DFT results

1. HfNb2C2 (#12), Hf-site Na, 1 out of 7: vdW-DF3-opt2 density of states within about 0.4 eV of the Fermi energy 0.430 states/eV per atom
2. RhPdZnGa (110) surface (#99), 10.7-Å-thick slab: r²SCAN+rVV10 surface energy γ 1.66 J m⁻²